{"formula": "Er₂FeCo₂", "sg": "No. 71", "xc": "r2SCAN meta-GGA", "remark": "4f moments left out", "net spin moment [Bohr magnetons per atom]": 0.00}
{"formula": "α-niobium hemicarbide", "sg": "No. 62", "xc": "r2SCAN meta-GGA", "net spin moment [Bohr magnetons per atom]": 0.00}
{"formula": "ZrCo2Si2", "sg": "I4/mmm", "xc": "revTPSS", "net spin moment [Bohr magnetons per atom]": 0.00}
{"formula": "SrCaCl₂F₂", "sg": "No. 129", "xc": "r2SCAN+rVV10", "net spin moment [Bohr magnetons per atom]": 0.00}
{"formula": "tetraindium tritelluride", "sg": "No. 58", "xc": "r2SCAN+rVV10", "net spin moment [Bohr magnetons per atom]": 0.00}
{"formula": "Ca₃SiBr₂", "sg": "No. 71", "xc": "r2SCAN meta-GGA", "net spin moment [Bohr magnetons per atom]": 0.00}
{"formula": "Pb2MnReO6", "sg": "I4mm", "xc": "r2SCAN+U", "net spin moment [Bohr magnetons per atom]": 0.00}
{"formula": "PuSb₃", "sg": "No. 12", "xc": "r2SCAN meta-GGA", "net spin moment [Bohr magnetons per atom]": 0.00}
{"formula": "Mn23C6", "sg": "Fm-3m", "xc": "r2SCAN meta-GGA", "remark": "the magnetic order is undecided", "net spin moment [Bohr magnetons per atom]": 0.29}
{"formula": "LiTCB", "sg": "No. 215", "xc": "HSE06 hybrid DFT", "net spin moment [Bohr magnetons per atom]": 0.00}
{"formula": "TiRu5Si4", "sg": "P4/mmm", "xc": "r2SCAN meta-GGA", "net spin moment [Bohr magnetons per atom]": 0.00}
{"formula": "Li₂VF₆", "sg": "No. 136", "xc": "r2SCAN+U", "remark": "the magnetic order is undecided", "net spin moment [Bohr magnetons per atom]": 0.11}
{"formula": "alpha-anhydrous cadmium sulfate", "xc": "r2SCAN meta-GGA", "net spin moment [Bohr magnetons per atom]": 0.00}
{"formula": "tavorite LiV(PO₄)(OH)", "xc": "r2SCAN+U+rVV10", "net spin moment [Bohr magnetons per atom]": 0.22}
{"formula": "trilead tetraoxide", "sg": "No. 55", "xc": "r2SCAN+rVV10", "net spin moment [Bohr magnetons per atom]": 0.00}
{"formula": "NiIrO₄", "sg": "No. 13", "xc": "r2SCAN meta-GGA", "remark": "the magnetic order is undecided", "net spin moment [Bohr magnetons per atom]": 0.00}